First-principles data

According to PBEsol+SOC, MgMoCl<sub>6</sub> [R-3] has a magnetic moment per atom of 0.25 μB/atom. In the lab, MnSe2 (P-3m1) shows a saturation moment per atom of 1.3 μB (monolayer, film, approximate, MBE-grown on GaSe-seeded GaAs). At the optB86b-vdW level, 1T-MnSe2 [P-3m1] (+0.75% biaxial strain in the (0001) plane) shows a magnetic moment per atom of 0.92 μB/atom.